PBE+D3(BJ) predicts that NaBH<sub>8</sub>O<sub>7</sub> (P-1, #2) (biaxially strained by -2% in the (001) plane) has an E<sub>strained</sub> − E<sub>unstrained</sub> of 1.575 meV per atom and an average in-plane stress (tensile positive) of -1.135 GPa.
PET-OMAD-S+D3(BJ) (machine-learned potential) predicts that γ-lithium orthovanadate (+3% uniaxial deformation along [001]) has an E<sub>strained</sub> − E<sub>unstrained</sub> of 1.548 meV per atom and a uniaxial tensile stress (negative in compression) of 1.661 GPa.
DFT-PBEsol predicts that CuGaW<sub>2</sub>O<sub>8</sub> (P2, #3) (biaxially strained by +1.5% in the (100) plane) has an E<sub>strained</sub> − E<sub>unstrained</sub> of 3.839 meV per atom and an average in-plane stress (tensile positive) of 4.111 GPa.
PET-OMAD-S (machine-learned potential) predicts that LaAl<sub>2</sub>B (P6<sub>2</sub>22, #180) (-1% uniaxial deformation along [11-20]) has an E<sub>strained</sub> − E<sub>unstrained</sub> of 0.683 meV per atom and a uniaxial tensile stress (negative in compression) of -1.254 GPa.
DFT-PBEsol predicts that BaSr<sub>2</sub>Sn<sub>3</sub>O<sub>9</sub> (P4/mmm, #123) (biaxially strained by +1.5% in the (001) plane) has an E<sub>strained</sub> − E<sub>unstrained</sub> of 5.748 meV per atom and an average in-plane stress (tensile positive) of 4.647 GPa.
PET-OMat-S (machine-learned potential) gives CeYCo<sub>4</sub>Si<sub>4</sub> (C2/m, #12) (under biaxial strain of +2% in the (001) plane, other dimensions fixed) an E<sub>strained</sub> − E<sub>unstrained</sub> of 11.59 meV per atom and an average in-plane stress (tensile positive) of 5.903 GPa.
DFT-PBE gives rock salt scandium nitride (+2% uniaxial deformation along [001]) an E<sub>strained</sub> − E<sub>unstrained</sub> of 4.339 meV per atom and a uniaxial tensile stress (negative in compression) of 6.202 GPa.
PBE+D3(BJ) predicts that TaW<sub>3</sub>Se<sub>8</sub> (Pmm2, #25) (under biaxial strain of +3% in the (010) plane, other dimensions fixed) has an E<sub>strained</sub> − E<sub>unstrained</sub> of 24.46 meV per atom and an average in-plane stress (tensile positive) of 6.126 GPa.
PET-MAD-S 1.6+D3(BJ) (machine-learned potential) predicts that Li<sub>6</sub>NbAsO<sub>8</sub> (P2, #3) (+3% axial strain along [010] at fixed cross-section) has an E<sub>strained</sub> − E<sub>unstrained</sub> of 4.562 meV per atom and a uniaxial tensile stress (negative in compression) of 5.362 GPa.
MACE-MPA-0 (machine-learned potential) gives Pd<sub>6</sub>SiGe<sub>2</sub> (P3, #143) (biaxially strained by +2.4% in the (0001) plane) an E<sub>strained</sub> − E<sub>unstrained</sub> of 4.335 meV per atom and an average in-plane stress (tensile positive) of 1.710 GPa.
PET-OMat-S (machine-learned potential) predicts that LaY<sub>3</sub>O<sub>6</sub> (R3, #146) (biaxially strained by +2.4% in the (0001) plane) has an E<sub>strained</sub> − E<sub>unstrained</sub> of 14.84 meV per atom and an average in-plane stress (tensile positive) of 6.465 GPa.
Stillinger-Weber (force field) predicts that Cd5S3Se2 (R3m) (-1.5% biaxial strain in the (11-20) plane) has an E<sub>strained</sub> − E<sub>unstrained</sub> of 4.535 meV per atom and an average in-plane stress (tensile positive) of -1.893 GPa.